1. Ag2CdSnSe2S2 [No. 5]: r2SCAN+rVV10 occupation n_4d per Ag atom 9.8, DOS-weighted average of E − E_VBM over occupied Ag 4d states -3.24 eV, occupation n_4d per Cd atom 10, DOS-weighted average of E − E_VBM over occupied Cd 4d states -8.47 eV, occupation n_5s per Sn atom 1.2, DOS-weighted average of E − E_VBM over occupied Sn 5s states -8.67 eV
2. Rb2PtAs2 [No. 63]: r2SCAN+rVV10 bulk/shear modulus ratio 2.00, vl 2.66 km/s, shear wave velocity 1.46 km/s, mean sound speed 1.62 km/s, Debye temperature (ΘD) 156 K, minimum lattice thermal conductivity κ_min 0.32 W m⁻¹ K⁻¹
3. Rb2KScF6 [No. 87]: r²SCAN pressure coefficient of the band gap dE_g/dP 136 meV/GPa, theoretical dE_g/d ln V -5.18 eV, theoretical volume deformation potential of the minimum direct band gap -5.70 eV, modulus of hydrostatic compression 38.1 GPa
4. Ta2InB [P63/mmc]: r²SCAN occupation n_2p per B atom 2.6, mean energy of the filled boron 2p states measured from the Fermi level -3.41 eV
5. MgRhAsO6 [P-31c]: r²SCAN O quadrupolar coupling magnitude 4.95 MHz, frequency of the uppermost O NQR line 1.37 MHz
6. Mg(BF4)2 [No. 12]: r2SCAN+rVV10 electron effective mass along a direction 5° from [100] 0.62 m₀, me*[010] 0.62 m₀, electron effective mass at 5° from the normal to the ab plane 0.66 m₀
7. AgMgGe2O6 [No. 15]: r²SCAN (remark: elastically unstable) elastic constant C44 52.0 GPa, elastic constant C55 56.5 GPa, elastic constant C66 -21.3 GPa, elastic constant C15 31.1 GPa, elastic constant C25 26.6 GPa, elastic constant C35 26.4 GPa
8. LiNdP4N8 [No. 62]: r²SCAN ΔHf -1.0 eV per atom